Cu$_{2}$LiSi (space group Fm-3m, cubic), (110) slab, 6.0 Å thick film by HSE06 (remark: doubtful: it includes the strain energy of another functional's geometry) → surface formation energy 1.23 J/m^2
Ga$_{3}$Ru$_{2}$Ca (space group Cmcm, orthorhombic), (110) slab, 18.1 Å thick film by HSE06 → work function φ 3.81 eV
W$_{5}$Ta$_{4}$ (space group P-3m1, trigonal) by PET-OMAD-S (machine-learned potential) → C$_{44}$ 77.80 GPa, Poisson's ratio (Hill) 0.354, longitudinal wave velocity of the polycrystalline aggregate 4.298 km/s, polycrystalline transverse sound velocity 2.045 km/s, elastic Debye temperature θ$_{D}$ 269.2 K
Sb$_{6}$Se$_{4}$Te$_{5}$ (space group P-1, triclinic), neutral interstitial hydrogen atom, pure-element reservoirs, 30-atom supercell by rVV10 → ΔE$_{f}$ 0.79 eV
Zn$_{4}$Pt$_{5}$W (space group P4/mmm, tetragonal), (110) slab, 3.9 Å thick film by HSE06 → mean density of states in a window of roughly ±0.2 eV centred on E$_{F}$ 0.487 states/eV per atom
B2 ruthenium monosilicide, chromium replacing ruthenium, sublattice concentration 1/16 by LAK (remark: doubtful) → mean density of states in a window of roughly ±0.4 eV centred on E$_{F}$ 0.236 states/eV per atom
ordered Ge$_{0.75}$Si$_{0.25}$ (space group P3m1, trigonal), bismuth replacing silicon (site 1 of 4), sublattice concentration 1/12 by PBEsol → substitutional energy 1.12 eV
NiTi$_{3}$ (space group P4/mmm, tetragonal) by r2SCAN+rVV10 → mean density of states in a window of roughly ±0.4 eV centred on E$_{F}$ 1.113 states/eV per atom
SnGeBi$_{2}$Se$_{5}$ (space group Cm, monoclinic) by HSE06 → mean atomic volume 29.4 Å³/atom
BiMg$_{5}$ (space group R32, rhombohedral), (10-10) slab, 6.4 Å thick film by r2SCAN (remark: doubtful) → mean density of states in a window of roughly ±0.2 eV centred on E$_{F}$ 0.356 states/eV per atom
Co$_{7}$PdSi$_{2}$Ge$_{2}$ (space group Pm, monoclinic), neutral missing germanium atom (site 2 of 2), calculated in a cell of 24 atoms by r2SCAN → mean density of states in a window of roughly ±0.4 eV centred on E$_{F}$ 0.578 states/eV per atom, spin polarization around the Fermi energy -41.41 %, total magnetic moment per cell 16.26 μ_B, largest local spin magnetic moment μ$_{spin}$ 1.782 μ_B
AgBi2S3Cl (space group P21/m) by HSE06@PBE → theoretical band-gap energy 1.38 eV
GaAu$_{2}$Zr (space group Fm-3m, cubic), (110) slab, 7.0 Å thick film by HISS (remark: doubtful) → mean density of states in a window of roughly ±0.2 eV centred on E$_{F}$ 0.438 states/eV per atom
GaAgPt$_{2}$ (space group P4/mmm, tetragonal), silicon replacing gallium, sublattice concentration 1/8 by SOGGA → mean density of states in a window of roughly ±0.4 eV centred on E$_{F}$ 0.261 states/eV per atom
AlTa$_{2}$TiC$_{2}$ (space group P6$_{3}$/mmc, hexagonal), neutral missing carbon atom, pure-element reservoirs, 48-atom supercell by MACE-MPA-0 (machine-learned potential) → ΔE$_{f}$ 2.15 eV
PbAt$_{2}$ (space group R-3m, rhombohedral), atomically thin sheet, 3-layer stack by LDA → EA 4.38 eV
ZnAcPO (space group P4/nmm, tetragonal), (100) slab, 10.2 Å thick film by HISS (remark: doubtful: it includes the strain energy of another functional's geometry) → surface formation energy 0.97 J/m^2
AlInCu$_{2}$S$_{2}$Se$_{2}$ (space group C2, monoclinic), (100) slab, 13.8 Å thick film by LDA → E$_{vac}$ − E$_{VBM}$ 4.89 eV
K2NaCrH6 (space group Fm-3m), (110) surface, 11.4 Å film by HSE06 → EA 1.93 eV
CaZnAs (space group C2/m), (010) surface, 8.4 Å film by LDA → EA 3.02 eV
SnInAg$_{5}$ (space group C2/c, monoclinic) by r2SCAN → mean density of states in a window of roughly ±0.4 eV centred on E$_{F}$ 0.253 states/eV per atom
PbClI (space group P3m1, trigonal), atomically thin sheet, 2-layer stack by MS0 (remark: doubtful) → E$_{vac}$ − E$_{VBM}$ 6.71 eV
bcc elemental iron by PBEsol → mean density of states in a window of roughly ±0.4 eV centred on E$_{F}$ 0.915 states/eV per atom, spin polarization around the Fermi energy 36.50 %, largest local spin magnetic moment μ$_{spin}$ 2.187 μ_B; vs expt.: ordered moment = 2.2 μB (bcc, for Fe, 0 K, neutron diffraction)
CuK$_{2}$Rb$_{3}$AsP (space group R3m, rhombohedral) by HISS → G$_{H}$ 9.01 GPa, E$_{VRH}$ 23.40 GPa, maximum zone-centre phonon frequency ω$_{max}$ of the modelled cell 326.6 1/cm, energy relative to the composition-weighted average of Rb$_{3}$K$_{2}$CuP$_{2}$ and Rb$_{3}$K$_{2}$CuAs$_{2}$ in their R-3m forms 0.221 meV per atom, Poisson's ratio (Hill) 0.299, longitudinal wave velocity of the polycrystalline aggregate 3.100 km/s
CoLiRb$_{2}$Cl$_{6}$ (space group P-3m1, trigonal) by r2SCAN+rVV10 → theoretical band-gap energy 1.87 eV
Sr$_{7}$H$_{12}$Br$_{2}$ (space group P-6, hexagonal), neutral missing bromine atom (23-fold site), calculated in a cell of 63 atoms by HLE17 → total magnetic moment per cell 1 μ_B, largest local spin magnetic moment μ$_{spin}$ 0.021 μ_B
MnYSiN, thin film exposing the (100) face, around 7 Å in thickness, indices relative to the ordered structure's axes, outermost Mn exchanged for Fe by LDA → mean density of states in a window of roughly ±0.2 eV centred on E$_{F}$ 0.504 states/eV per atom, spin polarization around the Fermi energy -25.74 %, largest local spin magnetic moment μ$_{spin}$ 1.895 μ_B
Pd$_{4}$Te (space group Fdd2, orthorhombic) by r2SCAN → mean atomic volume 16.6 Å³/atom
Zn$_{2}$CdS$_{3}$ (space group Cm, monoclinic), indium replacing cadmium (site 2 of 2), sublattice concentration 1/6 by AM05 (remark: doubtful: the moment doesn't fit the electron count, so bands are partly filled on this k-mesh) → total magnetic moment per cell 0.732 μ_B, largest local spin magnetic moment μ$_{spin}$ 0.190 μ_B
CsCl-type ZnRh, (110) slab, 18.9 Å thick film by PBEsol+DMFT → theoretical band-gap energy 0.00 eV
Pb$_{12}$AuAgBa$_{2}$ (space group I4/mmm, tetragonal) by r2SCAN → crystallographic density D$_{x}$ 9.460 g/cc, average nearest-neighbour interatomic distance 3.177 angstrom, unit-cell parameter a 7.116 angstrom, cell length c 21.25 angstrom, average distance between Ag and its 8 nearest neighbours 3.074 angstrom, average distance between Au and its 8 nearest neighbours 3.039 angstrom
NbTaSi, thin film exposing the (110) face, ~9 Å thick ({112} of the parent tetragonal lattice) by HSE06 → mean density of states in a window of roughly ±0.2 eV centred on E$_{F}$ 0.514 states/eV per atom